## CrPC in R-3m, at 1 GPa
rev-vdW-DF2 results
mean density of states in a window of roughly ±0.2 eV centred on E_F: 0.667 states/eV per atom

## CoCu2 in P-3m1, #164
WC results
theoretical band gap E_g: 0.00 eV